Calculated properties

We ran DFT (r2SCAN) on K₂SiAsP (No. 46) (-1.6% uniaxial strain along [001]) and found that its calculated Eg^dir is 1.846 eV.